Within revTPSS, Pb4CdTe5 (space group I4/mmm) is found to have an enthalpy of formation of -0.35 eV/atom. Ni4Co4Si3Ge (space group Pm) was studied in GGA-PBEsol, where its enthalpy of formation equals -0.49 eV/atom. SrRu2O6 (space group P-31m) was studied in LAK, where its enthalpy of formation equals -1.69 eV/atom. Within DFT-LDA, Fe2Pd6Au (space group Fmmm) (FM state) (remark: doubtful: it includes the strain energy of another functional's geometry) is found to have an enthalpy of formation of -0.03 eV/atom. Mg2Pt3Si (space group R-3m) was studied in GGA-PBEsol, where its enthalpy of formation equals -0.82 eV/atom. PtAgCu2 (space group P2/m) was studied in MACE-MPA-0 (machine-learned potential), where its enthalpy of formation equals -0.01 eV/atom. ZrPtAl (space group P-62m) was studied in DFT-LDA (remark: doubtful: it includes the strain energy of another functional's geometry), where its enthalpy of formation equals -1.08 eV/atom. C7H5As (space group Pc) was studied in r2SCAN+D3(BJ), where its enthalpy of formation equals 0.26 eV/atom. ZnCd3TeSe3 (space group R3m) was studied in r²SCAN, where its enthalpy of formation equals -0.70 eV/atom. Within HSE, Ga2B4As3Sb3 (space group P3m1) is found to have an enthalpy of formation of 0.07 eV/atom. Mg3La3CoPd2 (space group P-62m) was studied in GGA-PBEsol, where its enthalpy of formation equals -0.41 eV/atom. Within WC, Ge4SSe2Te (space group P4mm) (remark: doubtful: it includes the strain energy of another functional's geometry) is found to have an enthalpy of formation of -0.20 eV/atom.